Computed values

* reaction HCO* → CH* + O* on Ir(111) precovered with 5.8 CH per nm², periodic surface cell of 1.03 square nanometres: optB88-vdW//rev-vdW-DF2 (remark: the same calculation in rev-vdW-DF2 missed its lab check on clean surfaces' barriers; the barrier may be too high, as the path starts above the reactants' lowest state) activation barrier relative to the adsorbed reactant 1.92 eV, E<sub>a</sub>,rev (from separately adsorbed products) 1.54 eV, TS energy shift, covered minus clean surface, gas-referenced 0.76 eV
* unsupported (011) nanosheet comprising 8 cationic layers of orthorhombic Pca21-HfO<sub>2</sub>, polar axis ∥ c, 1×2 cell (74 Å²), OH⁻ adsorption on the (+) face and H⁺ adsorption on the (−) face, 1 each per cell: r²SCAN+rVV10 (remark: not checked against measurements; includes the effect of the field from its faces' net charge) excess stress per surface in the direction of the 5.22 Å cell edge (positive values tensile) -0.81 N/m, half the slab's total excess 2D stress perpendicular to the 5.22 Å lattice vector (tensile positive) 3.42 N/m, absolute off-diagonal in-plane component of the excess stress tensor per face, with one axis along the 5.22 Å cell edge 0.13 N/m
* amorphous In-Zn oxide (In:Zn = 1:5), Zn atom (neighbours O at 1.90, 2.01, 2.02 and 2.11 Å; nearest metal Zn at 2.79 Å), defect-free, quenched sample 1: HSE06 ΔSCF on r²SCAN geometries (remark: not checked against measurements; a learned potential made the glass) ΔE<sub>B</sub>(Zn 2p) with respect to the pristine-film Zn average 0.27 eV
* association complex formed by RhCl(PF3)2 and BH3 in the gas phase before they exchange ligands to yield RhH(PF3)2 and BH2Cl, singlet: PBE0-D3(BJ)//ωB97X-D3(BJ) (remark: not checked against measurements) H − H(separated reactants) at 298 K -108.7 kJ mol⁻¹
* an O vacancy in a stack of amorphous Ta2O5 between TiN(001) electrodes with 5.2 more O per nm², 8.4 Å from the electrode's outer plane at interface 2, in the amorphous Ta2O5, at a site bonded to 3 Ta, 8.6×10¹³ per cm²: HSE06 (remark: one site in one model) defect charge state with E<sub>F</sub> aligned to the electrode Fermi level 2 e, Bader electron transfer from the defect to the electrode 0.60, shortest Ta···Ta distance across the vacancy site 3.44 Å
* baddeleyite (zirconia), nitrogen replacing oxygen (NO), 4e Wyckoff site, 3 Zr + 1 O neighbours, mean distance 2.21 Å, chemical potentials set to the elemental phases: r²SCAN with HSE06 band edges (remark: not checked against measurements) defect formation energy E^f for a mid-gap Fermi level 4.95 eV, defect charge state q (E<sub>F</sub> at midgap) -1 e
* gas-phase reaction TiCp(NMe2)3 → Ti(NMe2)3 + Cp: a collision-limit estimate on ωB97M-V//PBE0-D3(BJ) (remark: not checked against measurements; unsure, as CCSD(T) disagrees) log₁₀ of the upper-bound high-pressure-limit rate coefficient in s⁻¹ at 200 °C -14.8, log₁₀ of the upper-bound high-pressure-limit rate coefficient in s⁻¹ at 300 °C -8.6, log₁₀ of the upper-bound high-pressure-limit rate coefficient in s⁻¹ at 400 °C -4.3
* gaseous SiF2(OiPr), name: difluoro(isopropoxo)silicon: PBE0-D3(BJ)//ωB97X-D3(BJ) (remark: not checked against measurements) vertical ionisation energy (VIE) 9.23 eV, adiabatic IE 7.66 eV, E(neutral) − E(anion) with both at the neutral equilibrium geometry 1.06 eV, adiabatic electron affinity (AEA) 1.92 eV, VDE of the anion 2.84 eV
* Cl/Pt(111) with 1.2 Cl atoms nm⁻² adsorbed on the originally clean surface, removal of one surface atom as Pt(g), in-plane supercell area: 0.80 nm2: rev-vdW-DF2//r²SCAN+rVV10 (remark: not checked against measurements; an upper bound; r2SCAN+rVV10's magnetism here may be an artefact) E<sub>rem</sub>, lowest value among the sites found, any ligands sourced from the surface 6.56 eV
* amorphous In-Ga-Zn-O (In:Ga:Zn = 3:1:1), Zn atom (neighbours O at 1.88, 1.95 and 1.97 Å; H at 1.68 Å; nearest metal Zn at 2.88 Å; 1.68 Å from the defect) at an O vacancy holding one H (charge -1; as H on metal; the missing O was bonded to 3 In; nearest metals In at 1.8 Å, In at 2.0 Å, In at 2.5 Å, Zn at 2.6 Å and In at 3.6 Å): LAK ΔSCF on r²SCAN geometries (remark: not checked against measurements; a learned potential made the glass; metals trap two of the electrons, and in HSE06 such forms are almost never as stable as charge +1; without the cell's charged background, about 0.2 eV higher per unit of positive charge) ΔE<sub>B</sub>(Zn 2p) with respect to the pristine-film Zn average -0.39 eV
* (2×1)-reconstructed Si(100) surface with each dimer capped by one NH<sub>2</sub> and one H and all NH<sub>2</sub> on the same side of the row, band of the symmetric N-H stretch of NH2 bonded to Si (one mode per cell) at the reacting site after the step N-H* + SiMe3(NMe2) → N-SiMe3* + HNMe2, slab model with a cell area of 1.2 nm²: PBEsol (remark: the product may have lower forms) mean internuclear distance r of the bonds taking part in the stretch 1.025 Å
* amorphous Si<sub>3</sub>N<sub>4</sub> with surface densities of 4.3 NH<sub>2</sub> and 4.3 NH per nm², MoCl5 adsorbed on a full inhibitor layer of pinacolborane (bound by HBpin + H* → BC6H12O2* + H2; 1.7 per nm²), less one molecule per cell,, 1.16 nm² surface unit cell, gas-phase pressure of 10 Pa: transition-state theory on HSE06-D3(BJ)//r²SCAN+rVV10 (remark: not checked against measurements; one patch of a glass that a learned potential made; the slab has a lower form; with estimated vibrations) log10(θ) at adsorption-desorption equilibrium for the intact molecule, 400 °C, reactions ignored -3.6
* amorphous In-Ga-Zn-O (In:Ga:Zn = 4:1:1), O atom (bonded to 3 In and 1 Zn at 2.14 to 2.19 Å) (the lower in coupling of 2 such), quenched structure 2, no defects: r²SCAN (remark: such values missed their lab check; a learned potential made the glass) ¹⁷O quadrupolar coupling constant C_Q 3.28 MHz, EFG tensor asymmetry 0.22
* gaseous CaCl2, name: calcium dichloride: binary-encounter-Bethe (BEB) theory on Hartree-Fock orbitals with an ωB97M-V threshold (remark: not checked against measurements) maximum of the total ionization cross section σ<sub>ion</sub>(E) for electron collisions 10.2 Å², electron energy at the peak of the ionisation cross section 60 eV
* amorphous In-Ga-Zn-O (In:Ga:Zn = 1:1:4), Zn atom (bonded to 4 O at 1.94 to 1.99 Å), quenched structure 1, no defects: r²SCAN with semicore states (remark: such values missed their lab check; a learned potential made the glass) ⁶⁷Zn quadrupolar coupling constant C_Q 15.8 MHz
* zincite (zinc oxide), cadmium replacing zinc (CdZn), charge 0, atom: O with 3 Zn at 1.95 to 1.96 Å and 1 Cd at 2.16 Å, 2.2 Å from the defect: PBEsol ΔSCF on r²SCAN geometries (remark: such values missed their lab check) O 1s core-level shift relative to the perfect crystal -0.18 eV
* HCl/AlN(0001) with OH and H<sub>2</sub>O on the top-layer Al atoms in a 3:1 ratio, molecularly adsorbed at 1.00 per nm²: rev-vdW-DF2//r²SCAN+rVV10 (remark: not checked against measurements; the slab has an unscreened polarization field; the surface is metastable, as it has a lower form; at best metastable, as a reacted form is lower in r2SCAN+rVV10) adsorption energy (negative if bound) -0.19 eV
* bare Cu(100), ordered monolayer of the carboxylic acid C19H38O2 (R-COOH → RCOO* + ½ H2, R = octadecyl): rev-vdW-DF2 (remark: not checked against measurements; a small difference, which magnifies errors) ΔE<sub>rxn</sub> per additional molecule for a coverage change from 3.94 to 4.51 nm⁻² (exothermic if negative) -2.4 eV, ΔE<sub>rxn</sub> per additional molecule for a coverage change from 4.51 to 5.26 nm⁻² (exothermic if negative) -2.4 eV
* gas-phase reaction InH2(NHMe) → InH + MeNH2: ωB97M(2)//PBE0-D3(BJ) (remark: not checked against measurements) ΔH(298 K) of reaction 25.8 kJ mol⁻¹
* single gas-phase pair of neutral Al and Cl atoms, b = 0 trajectory on the lowest electronic state found, as a function of relative translational energy: scalar-relativistic ωB97M-V (remark: not checked against measurements) classical turning point at 1000 eV 0.4132 Å, classical turning point at 3000 eV 0.2492 Å
* gas-phase reaction MoCpMe(CO)3 + NH3 → MoMe(NH2)(CO)3 + CpH: PBE0-D3(BJ) (remark: not checked against measurements; the saddle lies below the separated products; the barrier from the reactants' complex may be much higher) one-step enthalpic barrier at 298 K, measured from the isolated reactants 197.7 kJ mol⁻¹, ΔS<sub>act</sub> at 298 K, 1 bar (one step, reactants at infinite separation) -139 J/(mol K)
* YMgAg (P-62m, hexagonal), r2SCAN lattice parameters and atomic positions: r²SCAN + Boltzmann transport with a constant mean free path (remark: not checked against measurements) orbital magnetoresistance with the field perpendicular to the current (three-axis average, field × mean free path = 100 T nm) 1.9 %, orbital magnetoresistance with the field perpendicular to the current (three-axis average, field × mean free path = 1000 T nm) 44 %, longitudinal orbital MR ratio [ρ(B) − ρ(0)]/ρ(0) at Bℓ = 100 T nm, three-axis mean 1.1 %, longitudinal orbital MR ratio [ρ(B) − ρ(0)]/ρ(0) at Bℓ = 1000 T nm, three-axis mean 19 %
* V_O defect in the interface region of a-Al<sub>2</sub>O<sub>3</sub> on a-SiO<sub>2</sub>, 1.2 Å into the amorphous Al2O3 from interface 1, total charge 0, reaction: the O vacancy + H2 → 2 H on its cations: r²SCAN + transition-state theory with a kT/h prefactor (remark: one path at one site in one model; not checked against measurements) order of magnitude, log10(k/s⁻¹), of the forward rate with zero-point vibrational energy correction at 125 °C 10.7, order of magnitude, log10(k/s⁻¹), of the forward rate with zero-point vibrational energy correction at 400 °C 11.8, common logarithm of the zero-point-corrected back-reaction rate in s⁻¹ at 125 °C -20.4, common logarithm of the zero-point-corrected back-reaction rate in s⁻¹ at 400 °C -6.6
* a-In<sub>2</sub>O<sub>3</sub>, O atom (bonded to 3 In at 2.04 to 2.18 Å), quenched structure 1, no defects: LAK on r²SCAN geometries (remark: such values missed their lab check; a learned potential made the glass) ¹⁷O quadrupolar coupling constant C_Q 3.11 MHz
* wurtzite GaN (P63mc), Be on Ga's site next to interstitial H, charge 0, C3v symmetry: PBEsol at r²SCAN's lattice length of the defect's H-N bond 1.026 Å, d(H···N) from the defect H to the closest acceptor it faces 2.479 Å, average distance between the defect Be atom and 3 neighboring N atoms 1.708 Å
* Al (Fm-3m), interstitial F, most stable site, F next to 4 Al, F taken from F2 gas: RPBE on rescaled r²SCAN geometries (remark: not checked against measurements) solution energy without ZPE correction -1.74 eV, solution energy with zero-point vibrational energy (ZPVE) evaluated at the r2SCAN level -1.73 eV
* AsH⁻ + SiH<sub>3</sub>⁺ ion-pair channel of gas-phase AsH(SiH<sub>3</sub>) under electron impact: PBE0-D3(BJ)//ωB97X-D3(BJ) (remark: not checked against measurements) thermodynamic energy threshold E<sub>thr</sub> at 0 K 9.79 eV
* IGZO (P2/m, monoclinic), vacancy–tin complex (VIn–SnIn), Ga and Zn ordered in rows, charge -1, spin 1/2, on the In site with 6 O at a mean 2.19 Å and the In site with 6 O at a mean 2.19 Å, about C1 symmetry, nucleus: Sn with 6 O at 1.98 to 2.19 Å, part of the defect, 5.31 Å from the atom with the most spin: r²SCAN on HSE06 geometries N↑ − N↓ in the atom's Voronoi cell 0.000 electrons
* 2,2,6,6-tetramethyl-3,5-heptanedione (enol) adsorbed on amorphous SiO2 with 4.1 Si-CH3 per nm², coverage 0.34 per nm², reacted: C12H23O2 (with CH3 from the surface, on Si): RPBE-D3//r²SCAN+rVV10 (remark: not checked against measurements; one small patch, and a learned potential made the glass; other products may be lower) reaction energy for chemisorption from the gas, with reaction at the surface (negative = exothermic) -0.80 eV
* aqueous cleavage of the Si-H bond of Si(OSiH3)3-H (a cluster model of silicon's native oxide) by OH⁻ with N(CH3)4⁺, reactants plus 3 explicit H2O, preformed etchant complex conc. 1 M, associative mechanism: ωB97M-V/SMD//B3LYP-D4 (remark: this method missed its lab check) electronic energy of the pre-reaction complex with respect to the separated reactants -28.9 kJ mol⁻¹, electronic energy ΔE of the first TS (formation of the silicon-oxygen bond) with the isolated reactants as zero -29.2 kJ mol⁻¹, ΔE<sub>elec</sub> of the first intermediate (adduct) vs. separated reactants -87.1 kJ mol⁻¹, electronic energy of the second transition state (Si–H bond breaking) with respect to the isolated reactants -19.0 kJ mol⁻¹, electronic energy of the second intermediate (bond cleaved, new group on the central atom) relative to the separated reactants -51.2 kJ mol⁻¹, ΔE<sub>el</sub> of the H-transfer transition state TS3 vs. separated reactants -31.4 kJ mol⁻¹
* gaseous SnH(OH2), name: aquahydridotin: ωB97M-V//ωB97X-D3(BJ) (remark: not checked against measurements) adiabatic IE 6.19 eV
* gaseous Mg(OEt)2, name: diethoxomagnesium: ωB97M-V without VV10//ωB97X-D3(BJ) permanent electric dipole moment 0.02 D